DFT results

monoclinic AgGeAsO5 (C2/c), neutral missing As atom, 32-atom supercell by HSE06 hybrid DFT → calculated electronic gap between occupied and empty levels 1.244 eV, total magnetization of the cell 3 μ_B, largest atomic spin magnetic moment 0.543 μ_B
monoclinic TaW5 (C2/m), (110)-oriented surface, 12.0 Å slab by DFT (PBEsol) → mean density of states in a window of roughly ±0.2 eV centred on EF 0.646 states/eV per atom
Hg2Zn3Se5 (Imm2), (100) surface, 6.2 Å film by DFT (PBEsol) → IP 5.52 eV
orthorhombic Mo5RuPtAl (Pmm2), Pt-site Ag, 1/4 substitution by HSE06 hybrid DFT → mean density of states in a window of roughly ±0.4 eV centred on EF 0.433 states/eV per atom